{"formula": "InSb", "case": "(1 1 0) surface plane, 14.1 Å thick film", "lab value": "ionisation energy = 4.77 eV (single crystal, (110) face, 300 K, p-type, 5e14 cm-3, photoelectric emission)", "xc": "HSEsol", "ionization potential (IP) [eV]": 4.97}
{"formula": "BaIn₄", "case": "film, in (100) orientation,, with a thickness of about 7 Å", "xc": "PBEsol", "workfunction [eV]": 3.86}
{"formula": "ordered Cd₀.₂₅Hg₀.₂₅Zn₀.₅Se₀.₅S₀.₅", "sg": "Pm, no. 6", "case": "In on the Hg site, 1 in every 4 substituted", "xc": "PBE", "remark": "doubtful: it includes the strain energy of another functional's geometry", "substitution energy [eV]": -0.28}
{"formula": "ordered Ga₀.₆Al₀.₄P", "sg": "R3m, no. 160", "case": "(11-20) surface plane, 5.8 Å thick film", "xc": "PET-MAD-S 1.6 (machine-learned potential)", "γ_surf [J m-2]": 0.99}
{"formula": "SrCu₂O₃", "sg": "Pmmn, no. 59", "case": "Y on the Sr site, 1 in every 8 substituted", "xc": "PBE", "substitution energy [eV]": -1.65}
{"formula": "ordered Sc₀.₅Al₀.₅N", "sg": "R-3m, no. 166", "case": "Hf on the Sc site, +2% (0001) biaxial strain ({111} of the parent cubic lattice), 1 out of 8 replaced", "xc": "PBEsol", "remark": "doubtful: it includes the strain energy of another functional's geometry", "substitution energy [eV]": -0.18}
{"formula": "Ni₃Sn₂Bi₂", "sg": "C2/m, no. 12", "case": "(0 0 1) surface plane, 15.7 Å thick film", "xc": "PBEsol", "γ_surf [J m-2]": 0.79}
{"formula": "β-HgS", "sg": "F-43m, no. 216", "case": "(1 1 0) surface plane, 12.5 Å thick film", "xc": "HSE03", "EA [eV]": 4.87}